DFT results

DD-PBE0 on HSE06 geometries predicts that B on Ga's site next to interstitial N in wurtzite GaN (P63mc) (charge 0, spin 1/2, about Cs symmetry, nucleus: Ga with 5 N at 1.98 to 2.17 Å, 2.17 Å from the atom with the most spin) has a ⁶⁹Ga quadrupole coupling constant of 8.06 MHz and a spin density integrated over the atom's Voronoi cell of -0.001 electrons.
HSE06 gives N on O's site next to Si on Ga's site in InGaZnO4 (P2/m) (Ga and Zn ordered in rows, charge +1, spin 1/2, on the O site with 2 Ga and 2 Zn at a mean 2.03 Å, about C1 symmetry, nucleus: Ga with 4 O at 1.86 to 2.15 Å and 1 N at 1.99 Å, 1.99 Å from the atom with the most spin) a ⁶⁹Ga quadrupole coupling constant of 12.5 MHz, a quadrupolar asymmetry parameter ηQ of 0.22, a spin density integrated over the atom's Voronoi cell of -0.008 electrons, a Ns↑ − Ns↓ in the atom's PAW sphere of -0.006 electrons, a local p-channel spin population (PAW-sphere projection) of -0.009 electrons and a d-projected spin magnetization within the atom's PAW sphere of 0.002 electrons.
HSE06 predicts that C on O's site next to interstitial H in β-Ga2O3 (C2/m) (charge 0, spin 1/2, on the O site with 3 Ga at a mean 1.91 Å, about Cs symmetry, nucleus: Ga with 3 O at 1.84 to 1.88 Å and 1 C at 1.91 Å, 1.91 Å from the atom with the most spin) (remark: this charge is never the stable one) has a ⁶⁹Ga quadrupole coupling constant of -37.5 MHz, a quadrupolar asymmetry parameter ηQ of 0.41, a spin density integrated over the atom's Voronoi cell of 0.003 electrons, a Ns↑ − Ns↓ in the atom's PAW sphere of -0.008 electrons, a local p-channel spin population (PAW-sphere projection) of -0.006 electrons and a d-projected spin magnetization within the atom's PAW sphere of 0.010 electrons.